Simulation summary

1. orthorhombic Zr₃Ga₅ [Pmmm, no. 47]: HSE06 hybrid DFT θD from elastic constants 398.3 K
2. orthorhombic RuPt₅ [Cmmm, no. 65]: DFT (PBEsol) bulk modulus 297 GPa
3. tetragonal Rb₂GaH₅ [I4mm, no. 107]: r2SCAN meta-GGA mean atomic volume 18 Å^3/atom
4. cubic AuAl [Pm-3m, no. 221], on the lattice of PdAl: MS1 mean density of states in a window of roughly ±0.2 eV centred on EF 0.263 states/eV per atom, Fermi-surface average of vF 11.45 10⁵ m/s